DFT results

formula, functional, remark, reaction energy at infinite separation of the adsorbed species [eV]
the reaction CCO* → C2* + O* on Ru(0001), rev-vdW-DF2, not checked against measurements, -0.15